Compound  Symmetry  Method  net magnetic moment μ [μB/atom]
ThGeOS2  P4/nmm  r²SCAN+rVV10  0.00
Sc5ZnGa  R3m  r2SCAN  0.00